First-principles data

compound & case & theory & remark & s contribution to the local spin moment in the PAW sphere [electrons] & p component of the local spin magnetization in the PAW sphere [electrons] \\
\hline
InGaZnO$_{4}$ in the amorphous state & O atom (neighbours Ga at 1.95 Å (which has 4 O), In at 2.12 Å (4 O), In at 2.18 Å (5 O), In at 2.41 Å (4 O); 2.93 Å from the defect) at an O vacancy (charge +1; the missing O was bonded to 2 In and 1 Ga; nearest metals In at 2.1 Å, In at 2.2 Å, Ga at 3.0 Å, In at 3.2 Å and Ga at 3.5 Å) & r²SCAN & a learned potential made the glass; it may ionize in a larger cell; this form is never the stable one in HSE06 & 0.015 & 0.068 \\